First-principles data

According to GGA-PBEsol, an atomically thin sheet of hafnium(IV) sulfide has an EA of 5.15 eV.
According to HSE, an atomically thin sheet of ScSbSeTe2 (remark: doubtful) has an EA of 4.09 eV.